Compound & Space group & Case & Theory & Remark & Result \\
\hline
NiSi & - & (001) film, about 8 Å thick & PBE & - & mean density of states in a window of roughly ±0.2 eV centred on EF 0.508 states/eV per atom \\
W3Mo2 & - & (100) film, about 13 Å thick ({211} on the underlying cubic axes) & PBE+SOC & - & mean density of states in a window of roughly ±0.2 eV centred on EF 0.731 states/eV per atom \\
PtInGa(1 1 0) & F-43m & t_film = 8.8 Å & WC & doubtful & mean density of states in a window of roughly ±0.2 eV centred on EF 0.423 states/eV per atom \\
CoCu(1 0 0) & C2/m & t_film = 12.1 Å & r2SCAN & - & mean density of states in a window of roughly ±0.2 eV centred on EF 0.604 states/eV per atom; degree of spin polarisation around EF -48.75 %; largest single-site spin moment (m_max) 1.891 μ_B \\
Ta2WMo & Immm & - & PBEsol & - & mean density of states in a window of roughly ±0.2 eV centred on EF 0.695 states/eV per atom; average vF 5.998 10⁵ m/s; GH 85.46 GPa; Hill Young's modulus EH 230.5 GPa; ν_VRH 0.349; vL (polycrystal) 4.764 km/s \\
DyLaCdZn & F-43m & - & LDA & - & mean density of states in a window of roughly ±0.2 eV centred on EF 3.828 states/eV per atom; average vF 0.799 10⁵ m/s; degree of spin polarisation around EF -71.74 %; largest single-site spin moment (m_max) 4.550 μ_B \\
Zr2NbC2N(10-10) & P-3m1 & t_film = 11.2 Å & r2SCAN+SOC & - & mean density of states in a window of roughly ±0.2 eV centred on EF 0.347 states/eV per atom \\
Ru5Si3(1 0 0) & Pbam & t_film = 7.8 Å & LDA & - & mean density of states in a window of roughly ±0.2 eV centred on EF 0.862 states/eV per atom \\
WCu5(10-10) & P6322 & t_film = 3.9 Å & PBEsol & - & mean density of states in a window of roughly ±0.2 eV centred on EF 0.538 states/eV per atom \\
Na2HgSn(1 1 0) & F-43m & t_film = 5.1 Å & PBEsol & doubtful & mean density of states in a window of roughly ±0.2 eV centred on EF 0.162 states/eV per atom \\
SiNb2N3 & P-3m1 & (10-10) surface, 9.9 Å film & PBE & - & mean density of states in a window of roughly ±0.2 eV centred on EF 0.470 states/eV per atom \\
W2C & Pbcn & (001) surface, 10.4 Å film & PBEsol & - & mean density of states in a window of roughly ±0.2 eV centred on EF 0.623 states/eV per atom \\
Sn3CGe2(11-20) & P3m1 & t_film = 6.1 Å & PBEsol & doubtful & mean density of states in a window of roughly ±0.2 eV centred on EF 0.253 states/eV per atom \\
PdAu2 & - & (001) film, about 12 Å thick & revPBE & - & mean density of states in a window of roughly ±0.2 eV centred on EF 0.427 states/eV per atom \\
Pt2GeSi(1 0 0) & Pmn21 & t_film = 3.6 Å & PBE & - & mean density of states in a window of roughly ±0.2 eV centred on EF 0.489 states/eV per atom \\
Ti2NbN3 & I4/mmm & (001) surface, 19.4 Å film & PBEsol & - & mean density of states in a window of roughly ±0.2 eV centred on EF 0.440 states/eV per atom \\